DFT results

hydroxylated monoclinic HfO2(-111), with 2.3 terminal OH and 2.3 bridging OH per nm², surface O atom (bonded to H and Hf, and to Si of the adsorbate; 0.2 Å above the adsorbate-free surface's top heavy atom) beside intact adsorbed SiCl2, coverage 0.76 per nm² by r2SCAN on r2SCAN+rVV10 geometries (remark: at best metastable, as a reacted form is lower) → atoms-in-molecules (AIM) charge on O in the ground state -1.46 e, Bader charge on O in the core-hole state, including the charge of the hole -0.94 e